DFT results

At the harmonic transition-state theory on optB88-vdW//rev-vdW-DF2 level, the surface reaction of adsorbed Si3H8 with adsorbed I, giving adsorbed SiH3SiH2SiH2 and HI, on the mixed Sc/Si-terminated (010) face of ScSi with axes ordered c < a < b (remark: the same calculation in rev-vdW-DF2 missed its lab check on barriers; the path's real top is probably higher; only an estimate, as no saddle converged) shows a 200 °C forward rate constant per site at unit coverages, log10(k/s⁻¹) of -13.0, a 300 °C forward rate constant per site at unit coverages, log10(k/s⁻¹) of -8.3 and a 400 °C forward rate constant per site at unit coverages, log10(k/s⁻¹) of -5.0. According to PBEsol on HSE06 geometries, Al on Hf's site next to Sc on Hf's site in monoclinic HfO2 (P21/c) (charge -1, spin 1/2, about C1 symmetry, nucleus: O with 3 Hf at 2.10 to 2.14 Å and 1 O at 2.16 Å, 2.16 Å from the atom with the most spin) (remark: this charge is never the stable one) has a ¹⁷O Fermi contact term of -52.0 MHz, an A_dip(¹⁷O) (A∥ = A_iso + 2A_dip) of -58.7 MHz, a ¹⁷O nuclear quadrupole coupling e²Qq/h of -4.67 MHz and a local spin population from Voronoi analysis of 0.367 electrons. At the PBEsol level, Zn at the Cu(111)/N-terminated wurtzite AlN(000-1) coincidence interface (one impurity atom per 0.72 nm², near-coincidence match of 13:9 surface cells, in-plane rotation 13.9°, misfit accommodated by straining AlN -2.2% and -2.2%) (remark: the same calculation in r2SCAN missed its lab check; an idealized interface, with no sites tried inside the AlN; the cell's two interfaces act on each other across the thin layer; the conductor would break within itself first; the fracture surfaces are metastable; includes a transfer of charge that parted faces wouldn't have) shows a solute-induced change in the work of separation per solute atom in the Rice-Wang model, solute on the AlN side after fracture (negative = embrittling) of -1.86 eV. At the r2SCAN+rVV10 level, a shorted capacitor of polar (Pca21) Hf0.5Zr0.5O2 (001) between Mo(110) electrodes (8 cation planes thick, ordered alloy, bcc Mo strained to fit the film, abrupt single-domain model, polarization counted from cubic fluorite, with Mo in place of all the outermost cations and 1 O added for each outermost cation at its top interface, polarized away from the top interface) (remark: not checked against measurements; sensitive to spin; the film became distorted at an interface) shows an electric flux density D at mid-thickness of the film of 38.1 μC/cm2. At the r2SCAN on r2SCAN+rVV10 geometries level, the reaction Al-O + H2O → Al-OH + H-O of one molecule with one Al-O bond in vitreous LaAlO3 (reaction at Al in 4-fold O coordination, cleaving a representative 1.78 Å bond to O that is linked to 2 Al and 1 La at 114° and 122° to the cleaved bond) (remark: barely checked against measurements; a learned potential made the glass; other bonds change too; probably about 0.2 eV too low, to judge by coupled cluster on molecules; the search is unsure in glasses with a metal; includes the molecule's move from another atom, where it may react more easily) shows a reaction barrier measured from the molecule's most stable state beside the bond of 1.56 eV. At the r²SCAN level, Ge_3≡Ge• with added OH near the interface of SiO2 on Ge(001) (z = 1.0 Å into Ge, with z = 0 at interface 2) (remark: one site in one model; the site was built around H, so may be tight; a lower structure may be missing; its depth differs with its charge; not checked against measurements) shows a ΔE_rxn for passivation against O2 and H2 molecules at a mid-gap E_F of Ge (negative exothermic) of -2.77 eV and an energy of the passivation reaction consuming H2O and liberating 1/2 H2, for a Fermi level in the middle of the Ge gap (negative values exothermic) of -0.29 eV. At the RPBE//rev-vdW-DF2 level, the reaction Al(CH3)3Cl* → Al(CH3)3* + Cl* on Al/Cu-terminated η2-CuAl(001) (axes b < c < a) (remark: the saddle has no imaginary mode on a rigid slab; an earlier saddle may be higher) shows an activation barrier relative to the adsorbed reactant of 0.50 eV. At the HSE06 level, a gold interstitial (Au_i) in cubic calcium difluoride (CaF2) (Fm-3m, No. 225) shows a d_NN(Au–F) at q = +1 of 2.41 Å. At the HSE06 level, W on Hf's site next to Y on Zr's site in HfZrO4 (Pc) (an ordered alloy, in its lowest form at each charge) (remark: not checked against measurements) shows a (0/−1) thermodynamic transition level above the valence band edge of 3.72 eV, a shift per unit pressure of the (0/-1) defect level measured from the valence band edge, E_T − E_V of 11 meV/GPa and a pressure coefficient of the (0/-1) transition level relative to the conduction band, as depth below the CBM of 0 meV/GPa. At the HSE06 on r2SCAN geometries level, an O atom (neighbours Zn at 1.90 Å (which has 4 O), Zn at 2.01 Å (5 O), In at 2.06 Å (5 O); 3.16 Å from the defect) at an O vacancy holding one H (charge -1; as H on metal; the missing O was bonded to 3 In and 1 Zn; nearest metals Zn at 1.7 Å, In at 1.9 Å, In at 2.7 Å, Zn at 3.1 Å and In at 3.2 Å) in In-Ga-Zn oxide (amorphous, 5:1:6 metal atomic ratio) (remark: such values missed their lab check; a learned potential made the glass; metals trap two of the electrons, and in HSE06 such forms are almost never as stable as charge +1) shows an oxygen-17 quadrupolar coupling C_Q of -3.07 MHz and a η (EFG) of 0.72. At the rev-vdW-DF2 level, the band of the symmetric N-H stretch of NH2 bonded to Hf and Si (one mode per cell) at the reacting site after the step N-Hf(NH2)(NMe2)2* + NH3 → N-Hf(NH2)2(NMe2)* + HNMe2 (earlier: Hf(NMe2)4 binds at N-H and loses NMe2 as HNMe2, then NH3 replaces the grafted group's NMe2 with NH2, releasing HNMe2) on β-Si3N4(0001) with 6.0 NH2 and 6.0 NH per nm² (1.5 nm² cell) (remark: the product may have lower forms) shows a mean length of the bonds involved in the stretch of 1.026 Å. According to r2SCAN-D4//ωB97X-D3(BJ), the gas-phase protolysis ZrF4 + HBr → ZrBrF3 + HF (remark: the same calculation in ωB97M-V missed its lab check on transition metals' reaction enthalpies) has a ΔH_r(T = 298 K) of 26.8 kJ/mol.